First-principles data

[r²SCAN] Cs2RbCrF6 (Fm-3m): magnetization M = 0.3 μB per atom
[PW91] VHfS₂Se₂, 2D form, uniaxially strained by -1% along a shortest lattice vector: magnetization M = 0.2 μB per atom
[r²SCAN] VS₂ (Pnnm): magnetization M = 0.3 μB per atom
[PBE] La₂FeBiO₆ (R3̄) (remark: not the ground state): magnetization M = 0.5 μB per atom